Computed values

r2SCAN gives an O atom (bonded to 4 In; 3.92 Å from the defect) at an O vacancy (charge +2; the missing O was bonded to 4 In; nearest metals In at 2.2 Å, In at 2.4 Å, In at 2.4 Å, In at 2.7 Å and In at 4.0 Å) in In2O3 in the amorphous phase (remark: not checked against measurements; a learned potential made the glass; without the cell's charged background, about 0.2 eV higher per unit of positive charge; with the core hole its sign may differ) an initial-state O 1s core-level binding energy shift relative to the O average in the defect-free film of 0.18 eV and a defect-induced initial-state shift in the O 1s binding energy of the same atom of 0.15 eV.

HSE06 on r²SCAN geometries gives an O atom (bonded to 4 In; 3.07 Å from the defect) at interstitial H (charge -1; as H on metal; nearest metals Zn at 1.5 Å, Ga at 2.1 Å, In at 2.6 Å, In at 3.2 Å and Ga at 3.5 Å) in amorphous 2:1:1 indium-gallium-zinc oxide (remark: such values missed their lab check; a learned potential made the glass; usually not the lowest form at this charge) a ¹⁷O C_Q of 2.58 MHz.